First-principles data

monoclinic AlNbO₄, temperature: 300, mass of: Al, mass: 114.8 / Boltzmann equation in the hybrid HSE06, with Al's mass set to 114.8 / off-diagonal share of the phonon thermal conductivity at 300 K in an HSE06 BTE calculation with the mass of one atomic species changed 2.63 % / 4ph share of the total scattering rate of heat-carrying phonons at 300 K (HSE06 phonon BTE, mass substitution on one element) 3.3 % / MFP above which phonons carry half of the heat at 300 K (HSE06 Boltzmann transport, mass of one element altered) 74.9 nm / lattice thermal conductivity along the a axis at 300 K from the Boltzmann transport equation using HSE06, with the mass of one element altered 11.84 W/m·K / lattice thermal conductivity along the b axis at 300 K from the Boltzmann transport equation in HSE06 with the atomic mass of one element changed 16.07 W/m·K / κ_lat,c (300 K, BTE, HSE06, mass substitution on one element) 13.39 W/m·K
Sc2Ir (Fd-3m) / r2SCAN / V/N 19 Å³ per atom
Ti5ON4 (Immm), (105) surface / r2SCAN / specific surface energy 1.4 J/m2
ordered Hg₀.₄Cd₀.₄Zn₀.₂Te (I4̄m2) / r²SCAN's bands fitted to HSE06's (with spin-orbit coupling) / HSE06 band gap of the underlying bands, including spin–orbit coupling 0.60 eV